First-principles data

Crystal, Functional, Interface distance d_int [Å]
layered boron nitride-structured BN (0001)–NiAl (110) interface, r2SCAN+rVV10, 3.80
MgSiN2 (010)–CuZn (110) interface, r2SCAN+rVV10, 1.88
baddeleyite-structured ZrO2 (−111)–Ag (111) interface, r2SCAN+rVV10, 2.07
Al(001) on Nb2C(01−11) (anti-CdI2 structure), r2SCAN+rVV10, 1.94
Li-terminated LiAlO2 (101)–Ru (0001) interface, r2SCAN+rVV10, 2.05
BaO-terminated BaZrO3 (001)–Ni (111) interface, r2SCAN+rVV10, 2.38
corundum-structured In2O3 (01−12)–TiN (001) interface, r2SCAN+rVV10, 1.93
Li2SiO3 (100)–Ir (001) interface, r2SCAN+rVV10, 2.22
ε-TaN-structured TaN (11−20)–La (001) interface, r2SCAN+rVV10, 2.15
CaTiO3 (100)–Cu (111) interface, r2SCAN+rVV10, 1.87
rutile-structured TiO2 (100)–Tl (0001) interface, r2SCAN+rVV10, 2.51
Sr-terminated SrHfO3 (010)–Ir (001) interface, r2SCAN+rVV10, 2.28
NiAl(110) on VC(110) (rock salt structure), r2SCAN+rVV10, 1.78
YTaO4 (−111)–Ru (0001) interface, r2SCAN+rVV10, 1.85
BaO (110)–TiN (001) interface, r2SCAN+rVV10, 2.08
Cr(110) on WB(112) (α-MoB structure), r2SCAN+rVV10, 1.60
GaPO4 (01−12)–Pt (001) interface, r2SCAN+rVV10, 1.78
Nb2O5 (111)–Sb (0001) interface, r2SCAN+rVV10, 2.46
diamond-structured C (110)–Sb (0001) interface, r2SCAN+rVV10, 1.63
LiYF4 (101)–Nb (110) interface, r2SCAN+rVV10, 1.78
LaAlO3 (10−10)–Sn (100) interface, r2SCAN+rVV10, 2.22
polar orthorhombic hafnia-structured ZrO2 (210)–Ir (111) interface, r2SCAN+rVV10, 2.14
Co(0001) on CoSi2(111) (fluorite structure), r2SCAN+rVV10, 1.91
polar orthorhombic hafnia-structured HfO2 (210)–Ru (0001) interface, r2SCAN+rVV10, 1.78